{"compound": "reaction Ru(dmpd)2* + O* → Ru(CH3C(CH)CHC(CH2)CH3)(dmpd)* + OH* on Ru(10-15)", "system": "dmpd: 2,4-dimethylpentadienyl", "method": "rev-vdW-DF2", "remark": "this method puts whole depositions too far uphill", "ΔE of reaction with adsorbates at infinite separation [eV]": -1.11}
{"compound": "CHC* dissociation into CH* and C* on Mo(110)", "method": "optB88-vdW//rev-vdW-DF2", "remark": "not checked against measurements", "ΔE of reaction with adsorbates at infinite separation [eV]": 0.02}
{"compound": "the reaction WCp2* → W(Cp)* + (Cp)* on W(110)", "method": "rev-vdW-DF2", "remark": "this method puts whole depositions too far uphill", "ΔE of reaction with adsorbates at infinite separation [eV]": 0.12}
{"compound": "In0.5Ga0.5As(110) at zero adsorbate coverage", "system": "etch step *AsH2 + *AsH → *As + AsH3(g) (AsH3 forming from AsH2 and a neighbouring AsH; once the site has reacted with 3 HF), 1.46 nm² cell", "method": "ωB97M-V//r²SCAN+rVV10", "remark": "not checked against measurements; the alloy is an ordered stand-in; the initial surface may have a lower form", "ΔE_rxn (to separated products) [eV]": 1.61, "ΔE to the adsorbed final state, prior to desorption [eV]": 0.67}
{"compound": "bond-breaking step N2H4* → NH2NH* + H* on fluorine-precovered iridium (111), 7.8 F nm⁻²", "system": "1.03 nm² cell", "method": "rev-vdW-DF2", "remark": "not checked against measurements", "ΔE of reaction with adsorbates at infinite separation [eV]": 0.56}
{"compound": "OH-terminated amorphous HfO2 (6.7 OH nm⁻²)", "system": "reaction O-H* + Hf(MeCp)2Me(OMe) → O-Hf(MeCp)2(OMe)* + CH4 (Hf(MeCp)2Me(OMe) = methoxo(methyl)bis(methylcyclopentadienyl)hafnium) at a full inhibitor layer of butylphosphonic acid (bound by BuPO3H2 + OH* → PC4H10O3* + H2O; 3.3 per nm²), less one molecule per cell,, 1.19 nm² cell", "method": "rev-vdW-DF2//r²SCAN+rVV10", "remark": "not checked against measurements; a product has no bond to the surface, and might desorb; a surface atom is drawn up, over an unknown barrier; one patch of a glass that a learned potential made; the separated products may be too high", "energy of the separated products relative to the separated reactants [eV]": -1.75}
{"compound": "CH3CHOH(ads) → CH2CHOH(ads) + H(ads) on the Ni(111) surface", "method": "RPBE//rev-vdW-DF2", "remark": "not checked against measurements", "ΔE of reaction with adsorbates at infinite separation [eV]": -0.07}
{"compound": "surface reaction AlH2Cl_ads → AlH2_ads + Cl_ads on Al3Sc(111), Al/Sc termination", "method": "optB88-vdW//rev-vdW-DF2", "remark": "this method puts whole depositions too far uphill", "ΔE of reaction with adsorbates at infinite separation [eV]": -0.32}